Computed values

- an O vacancy near the interface of orthorhombic HfO2(100) on amorphous SiO2, 0.7 Å into the orthorhombic HfO2 from interface 1: hybrid DFT (HSE06) (remark: one site in one model; shallow levels aren't counted; the defect moves or rebonds away from this site) thermodynamically stable charge state at E_F = E_VBM of orthorhombic HfO2 2 e, lowest-formation-energy charge state at the CBM of orthorhombic HfO2 -2 e